r2SCAN+SOC gives AuGaS2 [I-42d] a volume of 21.0 Å³/atom.
AM05 gives NiAs-type NbS [P63/mmc] (remark: without LO-TO splitting) a top optical phonon of 402 cm-1.